Calculated properties

r²SCAN+rVV10 with HSE06 band edges run on Fm-3m Mg2Ge (111) deposited on Fm-3m BaF2 (111) finished: valence-band edge of Mg2Ge above that of BaF2 = 7.44 eV, conduction-band edge of Mg2Ge above that of BaF2 = -0.973 eV
r²SCAN+rVV10 run on P21/m HfTe3(101) on F-43m InAs(110), fit 2 (remark: this method failed a lab check: work of separation) finished: ideal work of separation (W_sep) = 0.388 J/m2
r²SCAN+rVV10 run on R-3m Ba3V2O8 (0001) with an I41/amd LuPO4 (110) overlayer finished: ideal work of separation (W_sep) = 0.762 J/m2, minimum distance across the interface d_min = 2.32 angstrom, interface dipole = 3.48 eV
r²SCAN+rVV10 run on Im-3m Ta(110) on Pnma NdRhO3(001) finished: minimum distance across the interface d_min = 2.05 angstrom, interface dipole = 0.253 eV
r²SCAN+rVV10 run on P2/c YTaO4 (001) with an Im-3m K (100) overlayer finished: minimum distance across the interface d_min = 2.66 angstrom, interface dipole = -1.12 eV
r²SCAN+rVV10 run on P21/c As2Se3(010) on Pm-3m BaSnO3(100) finished: ideal work of separation (W_sep) = 0.521 J/m2, minimum distance across the interface d_min = 2.78 angstrom, interface dipole = -0.185 eV
r²SCAN+rVV10 run on I4/mcm Ba3SiO5 (110) with a Pnma CaTiO3 (010) overlayer, fit 2 finished: ideal work of separation (W_sep) = 2.33 J/m2, minimum distance across the interface d_min = 1.80 angstrom, interface dipole = 2.28 eV
r²SCAN+rVV10 with HSE06 band edges run on C2/m SrBi2O4 (100) deposited on P63mc BeO (11-20) finished: valence-band edge of SrBi2O4 above that of BeO = 1.95 eV, conduction-band edge of SrBi2O4 above that of BeO = -4.11 eV
r²SCAN+rVV10 run on P21/c SrBiO3 (010) with a Fm-3m NiO (100) overlayer finished: ideal work of separation (W_sep) = 1.23 J/m2, minimum distance across the interface d_min = 1.95 angstrom, interface dipole = -0.147 eV
r²SCAN+rVV10 run on C2/m Ni3Sn4(001) on Fm-3m GeTe(100) (remark: this method failed a lab check: work of separation) finished: ideal work of separation (W_sep) = 1.04 J/m2
r²SCAN+rVV10 run on P63/mmc Hf2S(0001) on R-3m KHoS2(10-14), fit 4 finished: minimum distance across the interface d_min = 2.62 angstrom, interface dipole = 2.02 eV
r²SCAN+rVV10 run on Fd-3m C (100) with a Fdd2 Au2O3 (110) overlayer finished: ideal work of separation (W_sep) = 3.78 J/m2, minimum distance across the interface d_min = 1.31 angstrom, interface dipole = 1.87 eV
r²SCAN+rVV10 run on P6/mmm LaZn5(10-10) on Pnma LaScO3(100) finished: minimum distance across the interface d_min = 2.23 angstrom, interface dipole = 0.769 eV
r²SCAN+rVV10 with HSE06 band edges run on interface between Os (0001) and baddeleyite-type ZrO2 (111) finished: n-type SBH = 1.76 eV
r²SCAN+rVV10 run on P63/mmc Ti (0001) with a P63/mmc Er (0001) overlayer finished: ideal work of separation (W_sep) = 3.29 J/m2, minimum distance across the interface d_min = 2.90 angstrom, contact potential across the interface = -1.25 eV
r²SCAN+rVV10 with HSE06 band edges run on P-3m1 MgBe2N2(10-11) on P42/mnm TiO2(100) finished: valence-band edge of MgBe2N2 above that of TiO2 = 1.69 eV, conduction-band edge of MgBe2N2 above that of TiO2 = 3.74 eV